Calculated properties

With r²SCAN+rVV10, we obtain for the Mössbauer signal from 151Eu nuclei in Na<sub>3</sub>Ba<sub>2</sub>EuBiSb<sub>2</sub> [Amm2] an isomeric shift of Eu referred to EuF<sub>3</sub> of -11.6 mm/s, an eQV_zz(Eu) of 13.42 mm/s, a V<sub>zz</sub>(Eu) of 10.7 ×10²¹ V/m² and an EFG asymmetry parameter η at the Eu site of 0.08.
Calculations on EuAsO<sub>2</sub>Cl [P2<sub>1</sub>/m] with r²SCAN yield a site-projected magnetic moment of Eu of 6.72 μB.
With r²SCAN, we obtain for intermetallic YSc<sub>2</sub>Al<sub>3</sub> [P4/mmm] an Im ε<sub>inter</sub> at ħω = 3 eV of 16 and an Im ε<sub>inter</sub> at ħω = 5 eV of 5.3.
With r²SCAN, we obtain for hafnium zirconium platinum antimonide (Hf<sub>2</sub>ZrPt<sub>4</sub>Sb<sub>4</sub>) [I-42m] a V<sub>zz</sub>(Hf) of 1.14 ×10²¹ V/m², an EFG asymmetry parameter η at the Hf site of 0.00, a Hf quadrupolar coupling constant C<sub>Q</sub> (absolute value) of 92.7 MHz, a Hf NQR frequency ν<sub>NQR</sub> (highest line) of 19.9 MHz, a V<sub>zz</sub>(Zr) of -2.51 ×10²¹ V/m² and an EFG asymmetry parameter η at the Zr site of 0.00.
With r²SCAN+rVV10, we obtain for C8H8CuN6O4 [P21/c] a C<sub>44</sub> of 5.1 GPa, a C<sub>55</sub> of 9.6 GPa, a C<sub>66</sub> of 5.4 GPa, a C<sub>15</sub> of 7.1 GPa, a C<sub>25</sub> of -2.9 GPa and a C<sub>35</sub> of -9.4 GPa.
With r²SCAN, we obtain for intermetallic SrMgAg<sub>2</sub> [R-3m] a C<sub>11</sub> of 77.3 GPa, a C<sub>12</sub> of 35.8 GPa, a C<sub>13</sub> of 19.8 GPa, a C<sub>33</sub> of 45.2 GPa, a C<sub>44</sub> of 15.2 GPa and a C<sub>14</sub> of 1.5 GPa.
Calculations on thallium chromium ruthenium oxide (TlCrRuO<sub>6</sub>) [P312] with r²SCAN shifted to the HSE06 gap yield a zero-frequency electronic refractive index of 2.96, an electronic part of the relative permittivity (ε<sub>el</sub>) of 8.79, a RI at 589 nm of 4.33, an optical anisotropy Δn in the long-wavelength limit of 0.415, a 589 nm birefringence of 0.716 and a photon energy at which the direct absorption coefficient reaches 1 μm⁻¹ of 1.97 eV.
Calculations on CoSb2O6 [P321] with r²SCAN+U shifted to the HSE06 gap yield a RI at 589 nm (polarization ⊥ c) of 2.25 and a c-axis refractive index at 589 nm of 2.23.